First-principles data

According to LDA, BaRuTe in P-6m2 has a calculated band gap of 0.00 eV.
According to BEEF-vdW, AsNO in I212121 (on the lattice of PNO) has a calculated band gap of 2.34 eV.